Q: What does HISS give for the (110) Mg₂Zn₃Ga₄ surface (space group Fmmm, #69) (film thickness 6.6 Å) (remark: doubtful: the cells may differ in a second way, such as a distortion that only some of them made, so their differences needn't come from the stated change)?
A: The electronic DOS in a window of about ±0.2 eV centered on the Fermi energy is 0.253 states/eV per atom.

Q: What does PBEsol+D3 give for AuAg₂ (space group Immm, #71)?
A: The theoretical electronic band gap is 0.00 eV.

Task: estimate the PBEsol+D3(BJ) result for the (11-20) surface of RbNaHgF6 (space group P312) (8.8 Å film) (remark: doubtful: the gap is so narrow that the bands may be crossed or inverted).
Answer: theoretical electronic band gap 0.11 eV

Task: estimate the r²SCAN+D3(BJ)-ATM result for the Sn_Pd defect (next to 2 Pd and 8 Ti) in Ti₃Pd₅ (space group P4/mmm, #123) (1 out of 20).
Answer: substitution energy E_sub 0.18 eV

Task: estimate the BEEF-vdW result for the Bi_S defect (site 8 of 8) in ordered Cd₀.₇₅Hg₀.₂₅S (space group P1, #1) (1 out of 16).
Answer: theoretical gap between the highest occupied and lowest unoccupied levels 0.000 eV

Q: What does mBEEF give for Al2TeSSe (space group Cc)?
A: The atomic volume is 29.2 Å³/atom.

Task: estimate the DFT-LDA result for P substituting for Se (site 1 of 4) in YSeF (space group P21/m) (12.5% P) (remark: doubtful: the moment doesn't fit the electron count, so bands are partly filled on this k-mesh).
Answer: theoretical largest energy gap near the Fermi level 1.254 eV and theoretical gap between the highest occupied and lowest unoccupied levels 0.000 eV

Task: estimate the DFT (PBEsol) result for the (100) ThAu₂Si₂ surface (space group I4/mmm, #139) (film thickness 6.5 Å).
Answer: work function φ 4.46 eV

Task: estimate the r²SCAN+D3(BJ) result for a neutral S vacancy in In4Se3S (space group P-3m1) (48-atom cell, from the pure elements).
Answer: energy of formation 2.96 eV

Q: What does r²SCAN+rVV10 give for the H_O defect (site 5 of 5) in α-NiMoO₄ (space group C2/m, #12) (1 out of 16)?
A: The total magnetic moment per cell is 7 μ_B and the largest local spin magnetic moment μ_spin is 1.647 μ_B.

Q: What does DFT (r2SCAN) give for the Pt_Cu[0] defect (next to 9 Cu and 4 Pt) in PtAgCu₃ (space group I4mm, #107) (cell size N_atoms = 25)?
A: The mean radial displacement of the defect's first coordination shell (positive outward) is 0.035 Å and the largest host-atom relaxation distance is 0.111 Å.

Task: estimate the SOGGA result for La₄PtNi₃ (space group Pmm2, #25).
Answer: ΔE_f -0.45 eV/atom

Task: estimate the DFT (r2SCAN) result for the (100) surface of NbMoN (space group P4/nmm) (6.1 Å film).
Answer: mean nearest-neighbour distance 2.084 Å, extent of the slab's atomic coordinates along the surface normal 4.631 Å and closest atom–atom distance 1.999 Å

Task: estimate the DFT-LDA result for the Ti_Nb defect in Cs₂AgNbSe₄ (space group Fddd, #70) (1 out of 4).
Answer: largest local spin magnetic moment μ_spin 0.144 μ_B

Task: estimate the DFT (r2SCAN) result for the W_Zr defect in ZrZn₃ (space group P6₃/mmc, #194) (1 out of 6).
Answer: substitution energy E_sub 2.55 eV

Task: estimate the r²SCAN+SOC result for the (110) NbW₂Mo surface (space group F4̄3m, #216) (film thickness 6.7 Å).
Answer: work function φ 4.72 eV

Task: estimate the evGW0@r²SCAN result for the Pb_Na defect in NaBaGaF₆ (space group P312, #149) (1 out of 6).
Answer: theoretical largest energy gap near the Fermi level 4.724 eV and theoretical gap between the highest occupied and lowest unoccupied levels 3.870 eV

Q: What does DFT (r2SCAN) give for the Mn_Fe defect in Fe₂TiO₅ (space group C2/c, #15) (1 out of 8)?
A: The substitution energy E_sub is -0.94 eV.

Q: What does HSEsol give for the (11-20) surface of AuIn2Sn2Sb (space group R-3m) (10.8 Å film)?
A: The theoretical electronic band gap is 0.00 eV.

Q: What does r²SCAN+SOC give for the Ge_Ga defect in Pt₄GaSi (space group P4/mmm, #123) (1 out of 4) (remark: doubtful)?
A: The electronic DOS in a window of about ±0.4 eV centered on the Fermi energy is 0.232 states/eV per atom.

Task: estimate the hybrid DFT (HSE06) result for the (010) surface of Cd2SnO4 (space group C2/m) (8.2 Å film).
Answer: VBM depth below vacuum 6.54 eV

Q: What does PBE0-1/3 give for the Cl_Pd[0] defect in PdSe₆Cl₂ (space group P2₁/c, #14) (cell size N_atoms = 36) (remark: doubtful)?
A: The theoretical largest energy gap near the Fermi level is 1.562 eV.

Q: What does DFT (PBEsol) give for Zr₄GaB (space group P4/mcc, #124)?
A: The reflectivity at 589 nm is 54.02 %, the optical constant n at 589 nm is 2.478, the Im(ñ) at 589 nm is 3.076, the optical constant n at 193 nm is 1.662 and the Im(ñ) at 193 nm is 2.533.

Task: estimate the hybrid DFT (HSE06) result for the (110) surface of Ag4CuZn5 (space group P4/mmm) (4.2 Å film).
Answer: theoretical electronic band gap 0.00 eV

Q: What does BEEF-vdW give for the Te_I defect in BeZnI₄ (space group C2, #5) (1 out of 24)?
A: The total magnetic moment per cell is 1.002 μ_B and the largest local spin magnetic moment μ_spin is 0.419 μ_B.

Q: What does r²SCAN+D3(BJ) give for HfPtSe₃Te (space group Pm, #6)?
A: The atomic volume is 24.7 Å³/atom.

Task: estimate the hybrid DFT (HSE06) result for the V_Ga[0] defect (next to 8 Ga and 4 Hf) in ScHfGa₆ (space group P4/mmm, #123) (32-atom cell, μ_i = μ_i(pure element)) (remark: doubtful: it includes the strain energy of another functional's geometry).
Answer: energy of formation 0.46 eV

Q: What does DFT (r2SCAN) give for Mn substituting for Fe in HfFe4Al8 (space group I4/mmm) (25% Mn)?
A: The electronic DOS in a window of about ±0.4 eV centered on the Fermi energy is 0.460 states/eV per atom, the spin polarisation in the vicinity of the Fermi level is -29.18 %, the total magnetic moment per cell is 6.76 μ_B and the largest local spin magnetic moment μ_spin is 2.482 μ_B.

Q: What does SCAN+rVV10 give for the Pd_Pt defect in Pt₂B (space group P6₃/mmc, #194) (1 out of 16)?
A: The electronic DOS in a window of about ±0.4 eV centered on the Fermi energy is 0.479 states/eV per atom.

Q: What does hybrid DFT (HSE06) give for a neutral Pb vacancy (site 1 of 3) in PbSiO3 (space group P2/c) (60-atom cell)?
A: The theoretical largest energy gap near the Fermi level is 2.990 eV and the theoretical gap between the highest occupied and lowest unoccupied levels is 1.118 eV.

Task: estimate the hybrid DFT (HSE06) result for the (001) CuWO₄ surface (space group P2₁/c, #14) (film thickness 5.3 Å) (remark: not the ground state).
Answer: theoretical electronic band gap 3.37 eV
In the lab, CuWO4 (phase not stated) shows a band gap of 2.3 eV (approximate, n-type).

Task: estimate the DFT (r2SCAN) result for Ni3Sb2As2 (space group P21/c).
Answer: electronic DOS in a window of about ±0.4 eV centered on the Fermi energy 0.480 states/eV per atom